{"formula": "(2×1)-reconstructed Si(100) surface with one Si–NH2 and one Si–H per dimer, all Si–NH2 on the same side of the row", "case": "Cl atom (bonded to 3 F, and to N of the surface) of intact adsorbed ClF3, coverage 0.85 per nm²", "xc": "r2SCAN on r2SCAN+rVV10 geometries", "remark": "at best metastable, as a reacted form is lower", "net Bader charge of the chlorine atom in the ground state [e]": 1.04}